| Crystal | Case | Method | Remark | Result |
|---|---|---|---|---|
| bare m-HfO₂(1̄11) surface | C atom (bonded to 3 H and C; one of 2 alike) of intact adsorbed acetylacetone (enol), at a coverage of 0.76/nm² | PBEsol ΔSCF on r2SCAN+rVV10 geometries | not checked against measurements; at best metastable, as a reacted form is lower | core-level C 1s binding-energy shift (relative to C bonded to 3 H and C in gaseous Hacac, 1.49 Å from its heavy neighbour) -1.23 eV |
| hydroxylated anatase TiO₂(001) surface (4.7 terminal OH/nm²) | C atom (in C2H5S; bonded to 2 H, C and S) of the adsorbed product of the step OH* + EtSH → SEt* + H2O, at a coverage of 0.78/nm² | HSE06 ΔSCF on r2SCAN+rVV10 geometries | not checked against measurements; the real surface's full reconstruction is left out; the product may have lower forms | core-level C 1s binding-energy shift (relative to C bonded to 2 H, C and S in gaseous EtSH) -1.14 eV |
| low-cristobalite SiO₂ (101) facet terminated by single silanols at 4.9/nm² | C atom (in C9H23HfN3; bonded to 3 H and N; C-N 1.46 Å) of the adsorbed product of the step O-Hf(NEtMe)3* + H → O-Hf(NEtMe)2(NMeCHMe)* + H2 (earlier: Hf(NEtMe)4 binds at O-H and loses NEtMe as HNEtMe), at a coverage of 0.61/nm² | PBEsol ΔSCF on r2SCAN+rVV10 geometries | not checked against measurements; the product may have lower forms | core-level C 1s binding-energy shift (relative to C bonded to 3 H and N in gaseous Hf(NEtMe)4) 0.47 eV |
| Ru(0001) slab with H adatoms in threefold fcc sites at full monolayer coverage | C atom (in C9H24NO3Si, which has no bond to the surface; bonded to 2 H, C and Si) of reacted (3-aminopropyl)triethoxysilane (turned into C9H24NO3Si (with H from the slab, with no bond to the surface)), at a coverage of 0.63/nm² | RPBE ΔSCF on r2SCAN+rVV10 geometries | not checked against measurements; other products may be lower; the hole is probably overscreened in this small cell | core-level C 1s binding-energy shift (relative to C bonded to 2 H, C and Si in gaseous APTES, after adding the adsorbate-free surface's work function) 0.51 eV |